First-principles data

Ga-Zn-O in the amorphous phase (Ga:Zn at. ratio 1:2), O atom (of a hydroxyl; neighbours Zn at 1.87 Å (which has 4 O), Zn at 1.93 Å (4 O); H at 0.972 Å; 0.97 Å from the defect) at interstitial H (charge +1; as a hydroxyl; nearest metals Zn at 2.4 Å, Zn at 2.5 Å, Ga at 2.6 Å, Zn at 2.7 Å and Ga at 3.4 Å) by HSE06 on r2SCAN geometries (remark: such values missed their lab check; a learned potential made the glass; includes a lasting rearrangement of the glass; the sign means little, as η is near 1) => ¹⁷O quadrupole coupling constant (C_Q) 6.37 MHz, quadrupolar asymmetry 0.95
amorphous Ga-Zn oxide (Ga:Zn = 5:1), O atom (bonded to 2 Ga and 1 Zn; 3.21 Å from the defect) (the higher in coupling of 2 such) at an O vacancy holding one H (charge -1; as H on metal; the missing O was bonded to 3 Ga; nearest metals Ga at 1.6 Å, Ga at 1.7 Å, Ga at 2.1 Å, Ga at 3.2 Å and Ga at 3.6 Å) by r2SCAN meta-GGA (remark: such values missed their lab check; a learned potential made the glass; metals trap two of the electrons; the sign means little, as η is near 1) => ¹⁷O quadrupole coupling constant (C_Q) 5.33 MHz, quadrupolar asymmetry 0.92
In-Ga-O in the amorphous phase (In:Ga at. ratio 2:1), O atom (bonded to 3 In and 1 Ga; 3.58 Å from the defect) at an O vacancy (charge +2; the missing O was bonded to 2 In and 2 Ga; nearest metals In at 1.8 Å, Ga at 2.1 Å, In at 2.2 Å, Ga at 2.6 Å and Ga at 3.4 Å) by r2SCAN meta-GGA (remark: such values missed their lab check; a learned potential made the glass; includes a lasting rearrangement of the glass) => ¹⁷O quadrupole coupling constant (C_Q) -1.72 MHz, quadrupolar asymmetry 0.79
In-Zn-O in the amorphous phase (In:Zn at. ratio 1:1), O atom (bonded to 2 In and 2 Zn; 3.81 Å from the defect) (the higher in coupling of 2 such) at interstitial H (charge -1; as a hydroxyl; nearest metals In at 2.6 Å, In at 2.7 Å, In at 3.2 Å, In at 3.2 Å and In at 3.4 Å) by LAK on r2SCAN geometries (remark: such values missed their lab check; a learned potential made the glass; it may ionize in a larger cell; metals trap two of the electrons, and in HSE06 such forms are almost never as stable as charge +1) => ¹⁷O quadrupole coupling constant (C_Q) 2.84 MHz
non-crystalline In–Ga–Zn oxide with [In]:[Ga]:[Zn] = 3:2:1, O atom (bonded to 2 In, 1 Ga and 1 Zn; 3.22 Å from the defect) at interstitial H (charge -1; as H on metal; nearest metals In at 1.8 Å, In at 2.2 Å, Zn at 2.8 Å, In at 3.2 Å and Ga at 3.4 Å) by HSE06 on r2SCAN geometries (remark: such values missed their lab check; a learned potential made the glass; usually not the lowest form at this charge) => ¹⁷O quadrupole coupling constant (C_Q) -2.48 MHz
non-crystalline In–Ga–Zn oxide with [In]:[Ga]:[Zn] = 1:1:2, O atom (bonded to 2 In and 2 Ga; 3.94 Å from the defect) at an O vacancy with one H 2.1 Å away (charge -1; as H on metal; the missing O was bonded to 1 Ga and 3 Zn; the metals nearest to the vacant site are Ga at 1.5 Å, Zn at 1.7 Å, Zn at 1.8 Å, Zn at 2.0 Å and Zn at 3.3 Å) by r2SCAN meta-GGA (remark: such values missed their lab check; a learned potential made the glass; it may ionize in a larger cell; metals trap two of the electrons, and in HSE06 such forms are almost never as stable as charge +1; the sign means little, as η is near 1) => ¹⁷O quadrupole coupling constant (C_Q) 2.92 MHz, quadrupolar asymmetry 0.98
amorphous In-Zn oxide (In:Zn = 1:2), O atom (bonded to 1 In and 3 Zn at 1.94 to 2.13 Å), defect-free, quenched sample 3 by r2SCAN with semicore states (remark: such values missed their lab check; a learned potential made the glass) => ¹⁷O quadrupole coupling constant (C_Q) -1.29 MHz
non-crystalline In–Ga–Zn oxide with [In]:[Ga]:[Zn] = 1:2:1, O atom (bonded to 4 In; 2.77 Å from the defect) at an O vacancy holding two H (charge 0; as two H on metals; the missing O was bonded to 2 In, 1 Ga and 1 Zn; nearest metals Zn at 2.1 Å, In at 2.2 Å, Ga at 2.3 Å, In at 2.4 Å and In at 3.3 Å) by LAK on r2SCAN geometries (remark: such values missed their lab check; a learned potential made the glass) => ¹⁷O quadrupole coupling constant (C_Q) -1.90 MHz
amorphous In-Ga oxide (In:Ga = 1:5), O atom (bonded to 3 Ga; 2.44 Å from the defect) at an O vacancy holding two H (charge +2; as one H on metal and a hydroxyl; the missing O was bonded to 3 Ga; nearest metals Ga at 1.9 Å, Ga at 1.9 Å, Ga at 3.1 Å, Ga at 3.8 Å and Ga at 3.9 Å) by LAK on r2SCAN geometries (remark: such values missed their lab check; a learned potential made the glass) => ¹⁷O quadrupole coupling constant (C_Q) 5.18 MHz
non-crystalline In–Ga–Zn oxide with [In]:[Ga]:[Zn] = 2:1:3, O atom (bonded to 3 In and 1 Zn; 2.72 Å from the defect) at an O vacancy (charge +2; the missing O was bonded to 2 In and 2 Zn; nearest metals In at 2.3 Å, In at 2.6 Å, Zn at 2.7 Å, Zn at 3.0 Å and Zn at 3.1 Å) by r2SCAN meta-GGA (remark: such values missed their lab check; a learned potential made the glass) => ¹⁷O quadrupole coupling constant (C_Q) 2.29 MHz, quadrupolar asymmetry 0.38
Ga-Zn-O in the amorphous phase (Ga:Zn at. ratio 1:1), O atom (bonded to 1 Ga and 2 Zn at 1.82 to 2.01 Å), melt-quench model no. 6, without defects by r2SCAN with semicore states (remark: such values missed their lab check; a learned potential made the glass) => ¹⁷O quadrupole coupling constant (C_Q) 3.45 MHz
amorphous In-Ga-Zn oxide (In:Ga:Zn = 1:4:1), O atom (bonded to 1 In and 2 Ga; 2.93 Å from the defect) at an O vacancy (charge 0; the missing O was bonded to 1 In, 2 Ga and 1 Zn; nearest metals Ga at 1.5 Å, Zn at 1.7 Å, Ga at 2.3 Å, In at 2.3 Å and Ga at 3.5 Å) by r2SCAN meta-GGA (remark: such values missed their lab check; a learned potential made the glass) => ¹⁷O quadrupole coupling constant (C_Q) 5.71 MHz, quadrupolar asymmetry 0.55
In-Zn-O in the amorphous phase (In:Zn at. ratio 1:3), O atom (bonded to 4 Zn at 1.98 to 2.11 Å), melt-quench model no. 5, without defects by LAK on r2SCAN geometries (remark: such values missed their lab check; a learned potential made the glass) => ¹⁷O quadrupole coupling constant (C_Q) -2.18 MHz
non-crystalline In–Ga–Zn oxide with [In]:[Ga]:[Zn] = 2:1:2, O atom (bonded to 1 In and 2 Ga at 1.86 to 2.08 Å), melt-quench model no. 6, without defects by r2SCAN with semicore states (remark: such values missed their lab check; a learned potential made the glass) => ¹⁷O quadrupole coupling constant (C_Q) 5.58 MHz
non-crystalline In–Ga–Zn oxide with [In]:[Ga]:[Zn] = 5:1:6, O atom (bonded to 2 In and 2 Zn; 3.61 Å from the defect) at an O vacancy (charge 0; the missing O was bonded to 2 In and 2 Zn; nearest metals In at 1.7 Å, Zn at 1.7 Å, In at 2.4 Å, Zn at 2.7 Å and Zn at 3.1 Å) by r2SCAN meta-GGA (remark: such values missed their lab check; a learned potential made the glass) => ¹⁷O quadrupole coupling constant (C_Q) 1.87 MHz, quadrupolar asymmetry 0.64
amorphous In-Ga-Zn oxide (In:Ga:Zn = 2:3:1), O atom (bonded to 1 In, 2 Ga and 1 Zn; 2.75 Å from the defect) at an O vacancy with one H 2.9 Å away (charge -1; as H on metal; the missing O was bonded to 1 In and 2 Ga; the metals nearest to the vacant site are Ga at 1.4 Å, Ga at 1.6 Å, In at 2.2 Å, Ga at 2.8 Å and Ga at 3.5 Å) by LAK on r2SCAN geometries (remark: such values missed their lab check; a learned potential made the glass; metals trap two of the electrons, and in HSE06 such forms are almost never as stable as charge +1) => ¹⁷O quadrupole coupling constant (C_Q) -3.08 MHz